DFT results

HSE06 hybrid DFT gives AlSiP3 in Pnma a calculated band gap of 0.85 eV. r2SCAN meta-GGA gives Zr at infinite dilution in γ-Nb4N3 in I4/mmm, #139 a heat of solution of Zr of -1.62 eV, a heat of solution of Zr at saturation of 0.09 eV and a change of volume by one atom of Zr of 3.0 Å³. r2SCAN meta-GGA predicts that BiInSe3 in R3m, #160 has an electronic permittivity by r2SCAN of 12.02. r2SCAN+U gives La16ZnNi7Ir8O48 in P-1, #2 a bulk modulus of 172 GPa. r2SCAN meta-GGA gives LaThCo4 in Pmmm, #47 a bulk modulus of 100 GPa. HSE06 hybrid DFT predicts that TcAs4 in P-1, #2 has a calculated band gap of 0.71 eV. r2SCAN meta-GGA predicts that TiTa4S10 in R3m, #160 has a density of 5.88 g/cm³, an energy above competing phases of 36 meV/atom, a cohesive energy of 5.63 eV/atom and a states at Fermi level of 0.55 per eV per atom. r2SCAN+rVV10 gives AgCdGaTe3 in C222 a net moment of 0.00 μB per atom.